Q: What does revPBE give for tetragonal TaNbSe8 [P422]?
A: The E_f is -0.45 eV/atom.

Task: estimate the PET-OMat-S (machine-learned potential) result for Ge3Si [C2/m].
Answer: E_f 0.01 eV/atom

Task: estimate the DFT (LDA) result for orthorhombic Sn2NTe [Pmm2].
Answer: E_f 0.23 eV/atom

Q: What does DFT-PBE give for Ag3CuI4 [R-3m]?
A: The E_f is -0.20 eV/atom.

Q: What does PW91 give for rhombohedral MnHgSSe [R3m] (remark: not the ground state)?
A: The E_f is -0.48 eV/atom.

Q: What does DFT-PBE give for hexagonal Hf3Zr2NiSn3 [P6_3/mcm]?
A: The E_f is -0.49 eV/atom.

Task: estimate the PBE+D3(BJ) result for RbIF2 [R-3m].
Answer: E_f -1.94 eV/atom

Q: What does DFT-PBEsol give for tetragonal CoRh2NiAl4 [I4mm]?
A: The E_f is -0.83 eV/atom.

Q: What does PBE+D3(BJ) give for In2SeS [Pmn21] (remark: doubtful: it includes the strain energy of another functional's geometry)?
A: The E_f is -0.53 eV/atom.

Task: estimate the PBE+D3 result for Ba3SSe2 [P-6m2].
Answer: E_f -2.24 eV/atom

Q: What does DFT-PBE give for tetragonal Pb2TiRuO6 [P4/mmm]?
A: The E_f is -1.64 eV/atom.

Task: estimate the DFT-PBE result for Ca3P4 [Fdd2].
Answer: E_f -1.03 eV/atom

Task: estimate the DFT (r2SCAN) result for trigonal Mg2CdZnO4 [P3m1] (P3m1 site ordering, fraction of unlike pairs = 30%).
Answer: E_f -2.14 eV/atom

Task: estimate the DFT-PBEsol result for hexagonal AgCdC12 [P6/mmm].
Answer: E_f 0.22 eV/atom

Q: What does PBE+D3(BJ) give for NiO2 [Cmcm]?
A: The E_f is -0.50 eV/atom.

Task: estimate the PET-OMAD-S+D3(BJ) (machine-learned potential) result for rhombohedral Y3Sc2N5 [R-3m].
Answer: E_f -2.05 eV/atom